Calculated properties

Formula, Space group, System, Method, Remark, Result
amorphous In-Ga oxide (In:Ga = 2:1), -, "O atom (bonded to 3 In and 1 Ga; 3.28 Å from the defect) at an O vacancy holding one H (charge -1; as H on metal; the missing O was bonded to 2 In and 1 Ga; nearest metals In at 1.4 Å, In at 1.9 Å, Ga at 2.2 Å, In at 3.4 Å and In at 3.4 Å)", DFT-r2SCAN, "such values missed their lab check; a learned potential made the glass; metals trap two of the electrons, and in HSE06 such forms are almost never as stable as charge +1", ¹⁷O C_Q 2.54 MHz; EFG tensor asymmetry 0.80
zinc-blende Si0.5Ge0.5, -, "Si interstitial, an ordered alloy, charge -1, spin 1/2, about C1 symmetry, nucleus: Si with 4 Ge at 2.40 to 2.41 Å, 2.96 Å from the atom with the most spin, mean of 2 alike", DFT-HSE06, the state is in doubt; probably depends on the cell's size, ∫(ρ↑ − ρ↓) dV over the atom's Voronoi cell 0.032 electrons; site-projected net spin of s character (PAW sphere) 0.011 electrons; l = 1 component of the spin population in the atom's PAW sphere 0.006 electrons; d-projected spin magnetization within the atom's PAW sphere 0.001 electrons
hexagonal gallium nitride, -, "vacancy–vacancy complex (v_N–v_Ga), charge +2, spin 1, about Cs symmetry, nucleus: N with 4 Ga at 1.94 to 1.95 Å, 3.0 Å from the atom with the most spin, mean of 2 alike", r2SCAN on HSE06 geometries, -, quadrupolar coupling constant CQ for nitrogen-14 -0.08 MHz; ∫(ρ↑ − ρ↓) dV over the atom's Voronoi cell 0.039 electrons
CpH adsorbed on bare Rh(111), -, "non-dissociative adsorption, θ = 1.01 nm⁻²", rev-vdW-DF2, -, shortest C_ads–Rh_surf bond distance 2.12 Å
the aqueous cleavage of the Ti-N bond of Ti(OOH)(OH)2-NHTi(OH)3 (a cluster model of titanium nitride in peroxide) by H3PO4, -, "3 further explicit waters, etchant at 1 mol/L, a path on which the metal first binds the new group", ωB97M-V/SMD//B3LYP-D4, "this method missed its lab check; the metal has fewer neighbors than in many solids, so may react far more easily than its film; the metal may hold too few waters; ωB97M-V's barriers on metals are below measured ones; forms with a further bridge, which can be much lower, were left out", "overall free-energy barrier ΔG‡ (25 °C, largest climb from the reactants or any earlier minimum) 37.8 kJ mol⁻¹; lg(k/s⁻¹) per bond from Eyring theory at 25 °C and c(etchant) = 1 mol/L 6.2"
clean Mo(110) vs. hydroxylated m-ZrO2(-111) with 4.5 bridging OH/nm², -, "initial uptake of MoO2Cl2 after the inhibitor butylphosphonic acid (100 Pa; a layer with a one-molecule gap in each cell wherever it stays), precursor pressure of 10 Pa", transition-state theory on r2SCAN+rVV10 (no better than guessing on published processes), "this method missed its lab check on sticking probabilities; first steps on ideal surfaces, not a film's selectivity; this approach missed its lab check on selectivity; uptake on ZrO2 is rough", log10 uptake rate on Mo(110) minus log10 uptake rate on ZrO2 at 250 °C 0.3
amorphous Ga2O3, -, "O atom (bonded to 4 Ga; 3.39 Å from the defect) at interstitial H (charge +1; as a hydroxyl; nearest metals Ga at 2.5 Å, Ga at 2.7 Å, Ga at 2.8 Å, Ga at 2.8 Å and Ga at 2.8 Å)", DFT-r2SCAN, such values missed their lab check; a learned potential made the glass, ¹⁷O C_Q 2.79 MHz; EFG tensor asymmetry 0.64
a-SiO2 with a surface OH coverage of 4.1 per nm², -, "reaction BuNH2 → C4H10N* + H* (by N-H scission, opening one of the surface's Si-O bonds; BuNH2 = butylamine), supercell area of 1.45 nm²", HSE06-D3(BJ)//r2SCAN+rVV10, r2SCAN+rVV10 missed its lab check on barriers; one patch of a glass that a learned potential made; the slab has a lower form, transition-state energy relative to the adsorbed state 1.58 eV; energy of the transition state with respect to the separated reactants 0.23 eV
single gas-phase pair of neutral Sb and Os atoms, -, "lowest-energy state found, zero impact parameter, as a function of c.m. collision energy", scalar-relativistic r2SCAN, not checked against measurements, closest-approach distance at 1000 eV 0.752 Å; closest-approach distance at 3000 eV 0.554 Å
single gas-phase pair of neutral O and Ge atoms, -, "state: lowest found, energy reference: free atoms", scalar-relativistic MP2, not checked against measurements, E_int at R = 0.45 Å 700.2 eV; E_int at R = 0.5 Å 508.8 eV; E_int at R = 0.6 Å 285.3 eV; E_int at R = 0.7 Å 169.8 eV; E_int at R = 0.8 Å 102.3 eV; E_int at R = 0.9 Å 58.15 eV
"thermal ALD of molybdenum films on Mo(110) from MoBr4, with SiH(CH3)3 as the second reactant", -, "doses: 10 Pa for 2 s then 100 Pa for 10 s, with 5 s purges", a mean-field microkinetic model on r2SCAN+rVV10//rev-vdW-DF2 (worse than guessing on published processes), "this model missed its lab check; saturation is unsure, as dense layers rebuild the surface; no growth of Mo, with solid C favoured; that may be false, as this functional puts deposition too far uphill; not yet steady", net growth per cycle (GPC) of Mo at 100 °C 0.00 atoms/nm²
CsCl-type RuAl(110) / about 10 Å of melt-quenched Ta2N / CsCl-type RuAl(110) junction, -, "lowest-energy structure of 3 small-cell samples, stack written from bottom to top, close-packed directions parallel", r2SCAN + Landauer transport, this method missed its lab check on sharp joins of pure metals; a learned potential made the glass; the film has at least partly crystallized; it has moments that may be an artifact, AR 4.48 fΩ m²; average electron reflection coefficient 85.9 %; specific Landauer conductance (per unit area) 0.1916 ×10¹⁵ S/m²
monoclinic zirconia, -, "La at the Zr position, charge +2, spin 3/2, about C1 symmetry, nucleus: O with 2 Zr at 2.06 to 2.24 Å, 1 O at 2.31 Å and 1 La at 2.37 Å, 6.0 Å from the atom with the most spin, mean of 2 alike", DD-PBE0 on HSE06 geometries, "a lower, rearranged state exists", a_iso(¹⁷O) -18.5 MHz; A_dip(¹⁷O) (A∥ = A_iso + 2A_dip) -26.5 MHz; ¹⁷O nuclear quadrupole coupling e²Qq/h -8.50 MHz; ∫(ρ↑ − ρ↓) dV over the atom's Voronoi cell 0.499 electrons
single gas-phase pair of neutral Ni and Lu atoms, -, "state: lowest found, energy reference: free atoms", scalar-relativistic LDA, not checked against measurements, E_int at R = 0.7 Å 682.1 eV; E_int at R = 0.8 Å 375.4 eV; E_int at R = 0.9 Å 213.5 eV; E_int at R = 1 Å 124.4 eV; E_int at R = 1.1 Å 72.77 eV; E_int at R = 1.2 Å 41.74 eV
Br⁻ + AsOBr2⁺ (rearranged) ion-pair channel of gas-phase AsOBr3 under electron impact, -, -, r2SCAN-D4//ωB97X-D3(BJ), not checked against measurements, "Eth (thermochemical, 0 K) 8.05 eV"
elementary step CC(O)O* + * → CCO* + O* on Cu(111), -, -, harmonic transition-state theory on r2SCAN+rVV10//rev-vdW-DF2, the same calculation in rev-vdW-DF2 missed its lab check on barriers, "log10(kf/s⁻¹) at 200 °C 10.6; log10(kf/s⁻¹) at 300 °C 11.0; log10(kf/s⁻¹) at 400 °C 11.3; log₁₀(k_−1/s⁻¹), reverse step, per site with θ = 1 for each reacting adsorbate, T = 300 °C 1.3"
hydrogen-free silicon oxycarbide glass with 9 atomic percent carbon (simulated as Si42C10O64), -, "one HCl molecule, at one cell's limiting aperture, a ring window of 9 Si and 9 O atoms, centered 2.43 Å from the closest atom of the undeformed glass, nearest contact H–O 2.16 Å", r2SCAN+rVV10, "the glass is a bond-switching model; for the intact gas, which may also react with the glass; the top is approximate, as no saddle converged", length of the jump through the saddle point 5.3 Å; largest net atomic displacement in the glass network on barrier crossing 0.1 Å; energy barrier for that single jump from its higher-energy side at coarser settings 0.75 eV; saddle-point energy of that single hop relative to its lower-energy endpoint (lower-precision settings) 0.97 eV
"In-Ga-Zn oxide (amorphous, 1:1:2 metal atomic ratio)", -, "O atom (bonded to 2 Ga and 2 Zn; 3.05 Å from the defect) at an O vacancy holding one H (charge +1; as H on metal; the missing O was bonded to 1 In and 2 Zn; nearest metals Zn at 1.8 Å, In at 2.0 Å, Zn at 2.8 Å, Zn at 2.9 Å and Zn at 3.0 Å)", HSE06 on r2SCAN geometries, such values missed their lab check; a learned potential made the glass, ¹⁷O C_Q 3.04 MHz
bare W(110) surface, -, "reaction Hf(OiPr)4 → C12H27HfO4* + H* (by C-H scission; Hf(OiPr)4 = tetraisopropoxohafnium) at a full inhibitor layer of butanethiol (bound by BuSH → C4H9* + S* + ½ H2; 2.7 per nm²), less one molecule per cell,, supercell area of 1.48 nm²", r2SCAN+rVV10, "an unconfirmed saddle; the inhibitors move aside, over an unknown barrier", C–H distance between the reacting atoms in the transition state 1.44 Å; C–W distance between the reacting atoms in the transition state 2.44 Å; H–W distance between the reacting atoms in the transition state 1.83 Å
"HfO2:(Lu,Ta) in the polar Pca2₁ phase, on 3.12% and 3.12% of cation sites respectively", -, "fully relaxed at zero stress, one Hf30LuTaO64 special quasirandom structure, uniform switching path that exchanges the polar and spacer layers", DFT-PBEsol, not checked against measurements, "ΔE between final and initial polarization states, E_final − E_initial, with dopants kept on their original sites 0.1 meV per formula unit; spontaneous polarization Ps (half the switched charge along c) 54.3 μC/cm²"
4H-SiC, P63mc, "Be on C's site, in its lowest form at each charge", DFT-HSE06, the same atoms are lower as another defect; the spin is unsure; not checked against measurements, lowest principal value of the force dipole tensor at defect charge q = 0 (positive when it dilates the crystal) 9.4 eV; middle principal value of the elastic dipole tensor Pij at q = 0 (positive = expands the crystal) 9.4 eV; maximum eigenvalue of the elastic dipole tensor Pij for q = 0 (positive = expansive) 21.0 eV
elementary step CO2* + * → CO* + O* on Co(0001), -, -, harmonic transition-state theory on rev-vdW-DF2, this method missed its lab check on barriers, "log10(kf/s⁻¹) at 200 °C 9.3; log10(kf/s⁻¹) at 300 °C 9.6; log10(kf/s⁻¹) at 400 °C 9.8; log₁₀(k_−1/s⁻¹), reverse step, per site with θ = 1 for each reacting adsorbate, T = 300 °C 0.5; log10 of the reactive uptake coefficient per gas-surface collision at T = 300 °C -3.0"
solid Ti(C5H10NO2)4 (C5H10NO2 has SMILES CCN(CC)C(=O)[O-]), -, "P21/c molecular crystal, primitive cell of 4 formula units, disorder represented by an ordered model", PBE0-D4//rev-vdW-DF2, the same calculation in rev-vdW-DF2 missed its lab check on differences between like compounds; a free molecule wasn't fully relaxed, "static sublimation energy without vibrational contributions 171.4 kJ mol⁻¹; latent heat of sublimation at 298 K, estimated by subtracting 2RT from the static energy 166.4 kJ mol⁻¹; D4 London dispersion contribution to the sublimation energy (no vibrations) 174.8 kJ mol⁻¹"
wurtzite-type GaN with scandium substituted on 16.7% of the cation sites, -, "(0001) film, -1% biaxial strain, one Ga40Sc8N48 SQS, lowest-barrier unconstrained switching path found, 48 f.u.", DFT-PBEsol, not checked against measurements, polarisation switching barrier 102.3 meV per formula unit
"bond-cleaving attack of HF, accompanied by HCl, on the Si–N bond of the Si3N4 cluster model Si(NH2)2F-NHSiH3 in water", -, "extra explicit H2O: 3, etchant: 1 mol/L, preassociated, mechanism: associative", ωB97M-V/SMD//B3LYP-D4, "this method missed its lab check; probably overstates the barrier, as another protonated group would leave first; ωB97M-V's Si-N barriers are far below those from measured etch rates", in vacuo electronic energy contribution to the free energy of activation at 25 °C 20.1 kJ mol⁻¹; implicit solvation contribution to the free energy barrier at 25 °C 23.6 kJ mol⁻¹; ΔZPE‡ at 25 °C -9.3 kJ mol⁻¹; thermal enthalpy contribution to the Gibbs free energy of activation at 25 °C 1.5 kJ mol⁻¹; contribution of the entropy of activation to ΔG‡ at 25 °C (−TΔS‡) -4.2 kJ mol⁻¹
"H-terminated Si(001)-(2×1) apart from the reaction site, with one subsurface Ga atom directly below the reaction site", -, "reaction SiH2Cl2(g) → SiH2Cl* + Cl* (dissociative adsorption) at the two atoms of one dimer (bare Si and bare Si), surface supercell of 2.36 nm²", transition-state theory on HSE06-D3(BJ)//r2SCAN+rVV10, r2SCAN+rVV10 missed its lab check on barriers, "log10 of the gas-surface reaction rate in s⁻¹ per free site at a reactant gas pressure of 1 Torr and 400 °C 1.5; log10 of the gas-surface reaction rate in s⁻¹ per free site at a reactant gas pressure of 1 Torr and 600 °C 1.6; log10 of the gas-surface reaction rate in s⁻¹ per free site at a reactant gas pressure of 1 Torr and 800 °C 1.7; log10 of the gas-surface reaction rate in s⁻¹ per free site at a reactant gas pressure of 1 Torr and 1000 °C 1.8; log10[k(400 °C)/s⁻¹], starting from the adsorbed state 8.4; log10[k(600 °C)/s⁻¹], starting from the adsorbed state 9.2"
single gas-phase pair of neutral Y and Sn atoms, -, "lowest electronic state found, unrestricted calculation", scalar-relativistic r2SCAN, -, ⟨S²⟩ at 0.7 Å 3.76; ⟨S²⟩ at 0.8 Å 0.75; ⟨S²⟩ at 0.9 Å 0.75; ⟨S²⟩ at 1 Å 0.75; ⟨S²⟩ at 1.1 Å 0.75; ⟨S²⟩ at 1.2 Å 0.75
gaseous CH3C(O)CHC(CH3)NCH2, -, -, ωB97M-V//ωB97X-D3(BJ), not checked against measurements, electron affinity (adiabatic) 0.75 eV
the gas-phase dissociative electron attachment e⁻ + CoF(CO)3 → CoF(CO)2⁻ + CO, -, -, r2SCAN-D4//ωB97X-D3(BJ), not checked against measurements; a ground state's spin is unsure, "Eth (thermochemical, 0 K) -0.89 eV"
amorphous Si3N4 with surface densities of 4.3 NH2 and 4.3 NH per nm², -, "reaction [C5H9O2]* + Ru(EtCp)2 → EtCp* + [C5H9O2]Ru(EtCp) (Ru(EtCp)2 = bis(ethylcyclopentadienyl)ruthenium) at a full inhibitor layer of pivalic acid (bound by tBuCOOH + NH2* → C5H9O2* + NH3; 3.4 per nm²), cell footprint 1.16 nm², gas pressure set to 10 Pa", transition-state theory on r2SCAN+rVV10, "not checked against measurements; from a constrained structure, not a true saddle; its edge-sharing tetrahedra may be unusually reactive; one patch of a glass that a learned potential made; other bonds change too; the final products' energy is unknown; the slab has a lower form; with estimated vibrations", "log10(net TOF / s⁻¹) at 150 °C, without competing reactions -105.8; log10(net TOF / s⁻¹) at 250 °C, without competing reactions -85.9; log10(net TOF / s⁻¹) at 350 °C, without competing reactions -72.3"
InGaZnO4 with an amorphous structure, -, "O atom (neighbours Ga at 1.81 Å (which has 4 O), In at 2.06 Å (5 O), In at 2.14 Å (5 O); 2.72 Å from the defect) at interstitial H (charge -1; as H on metal; nearest metals In at 1.8 Å, In at 2.0 Å, Ga at 3.0 Å, Ga at 3.0 Å and In at 3.1 Å)", LAK on r2SCAN geometries, such values missed their lab check; a learned potential made the glass; usually not the lowest form at this charge; includes a lasting rearrangement of the glass, ¹⁷O C_Q 5.68 MHz; EFG tensor asymmetry 0.48
Ba-doped orthorhombic Pbcn HfO2 with 3.12% of cation sites doped and charge-compensating O vacancies on 1.56% of O sites, -, "+1% biaxial strain relative to the polar phase's (001) plane, lowest-energy orientation for this phase, one Hf31BaO63 SQS cell", DFT-PBEsol, not checked against measurements, smallest pseudocubic lattice constant 5.071 Å; intermediate pseudocubic lattice parameter 5.301 Å; pseudocubic long-axis length 5.566 Å